Calculated properties

crystal	space group	case	functional	E<sub>m</sub>(V_O) along the lowest-barrier path (MLIP) [eV]
ordered Ba<sub>0.5</sub>Sr<sub>0.5</sub>O	#166	ion: O, by: vacancy, directions: 1	a learned potential (on structures that it relaxed and DFT didn't)	1.20